DFT results

Calculations on Pd(100)|MgO|NiO|NiO at −1% strain with r2SCAN yield a work function of 3.99 eV, an ordering energy of 127 meV, a film's stress of -23.0 N/m and a work of separation of 1.06 J/m².